AlMe2Cl adsorbed on GaN(10-10), with one NH2 on each top Ga and one H on each top N, coverage 1.01 per nm², intact by rev-vdW-DF2//r2SCAN+rVV10 (remark: not checked against measurements; counts from the monomer, though the vapour can be largely dimers) => energy of adsorption, negative when adsorption is favorable -1.73 eV
CH3NH2 adsorbed on Si-terminated ZrSi2(021) (axes c < a < b) by RPBE//rev-vdW-DF2 (remark: the same calculation in rev-vdW-DF2 missed its lab check) => E<sub>ad</sub> (negative = bound) -0.45 eV, formation energy relative to CH<sub>4</sub>(g), NH<sub>3</sub>(g) and H<sub>2</sub>(g) 0.71 eV
Hf(OMe)4 adsorbed on Ru(0001), with a quarter layer of O in hcp hollows (2×2), coverage 0.99 per nm², intact by vdW-DF2 (remark: not checked against measurements; counts from the monomer, though the vapour can be largely dimers) => energy of adsorption, negative when adsorption is favorable -1.82 eV
HCl adsorption complex on hydroxylated m-HfO<sub>2</sub>(-111) (2.3 terminal OH/nm², 2.3 bridging OH/nm², 2.3 H<sub>2</sub>O/nm²), coverage 0.76 per nm², intact by RPA@PBEsol//r2SCAN+rVV10 (remark: not checked against measurements; at best metastable, as a reacted form is lower in r2SCAN+rVV10) => energy of adsorption, negative when adsorption is favorable -0.19 eV
CH<sub>3</sub>CCH adsorbed on the Co/Si termination of CoSi<sub>2</sub>(110) by optB88-vdW//rev-vdW-DF2 (remark: the same calculation in rev-vdW-DF2 missed its lab check) => E<sub>ad</sub> (negative = bound) -2.44 eV, E<sub>form</sub> using CH<sub>4</sub> gas and H<sub>2</sub> gas as references 2.33 eV
Al(C<sub>2</sub>H<sub>5</sub>)<sub>3</sub>(ads) on RuAl(100) with Al termination and a precoverage of 14.9 Al/nm², 1.07 nm² cell by r2SCAN+rVV10//rev-vdW-DF2 (remark: the same calculation in rev-vdW-DF2 missed its lab check on clean surfaces; an adsorbed state may be short-lived; the layer is metastable) => E<sub>ad</sub> (negative = bound) -1.44 eV, ΔE<sub>ads</sub> relative to the clean surface (positive = weaker adsorption) 0.45 eV
N2O adsorbed on Ir(111) by r2SCAN+rVV10//rev-vdW-DF2 (remark: the same calculation in rev-vdW-DF2 missed its lab check) => E<sub>ad</sub> (negative = bound) -0.74 eV, formation energy relative to NH<sub>3</sub>(g), H<sub>2</sub>O(g) and H<sub>2</sub>(g) 4.14 eV
F adatom on Mo(110) precovered with 7.1 C atoms per nm², 1.12 nm² cell by RPBE//rev-vdW-DF2 (remark: the same calculation in rev-vdW-DF2 missed its lab check on clean surfaces; the surface itself rearranges; the layer has a lower arrangement that the search missed; the search may have missed a lower arrangement of the layer; may include a further rebuilding of the surface) => E<sub>ad</sub> (negative = bound) -5.24 eV, ΔE<sub>ads</sub> relative to the clean surface (positive = weaker adsorption) -0.63 eV